When an O atom (bonded to 1 In and 2 Ga at 1.82 to 2.05 Å) in amorphous In-Ga-Zn-O (In:Ga:Zn = 1:2:1) (pristine structure from quench run 7) is calculated with HSE06 on r²SCAN geometries (remark: such values missed their lab check; a learned potential made the glass), the quadrupole coupling C_Q of ¹⁷O is 4.06 MHz.
We ran LAK on r²SCAN geometries on an O atom (bonded to 2 Ga and 2 Zn; 2.78 Å from the defect) at an O vacancy with one H 2.9 Å away (charge -1; as H on metal; the missing O was bonded to 3 Ga; the metals nearest to the vacant site are Ga at 1.6 Å, Ga at 1.6 Å, Ga at 2.1 Å, Ga at 3.4 Å and Ga at 3.4 Å) in amorphous Ga-Zn-O with Ga:Zn = 5:1 (remark: such values missed their lab check; a learned potential made the glass; metals trap two of the electrons) and found that its quadrupole coupling C_Q of ¹⁷O is -1.67 MHz.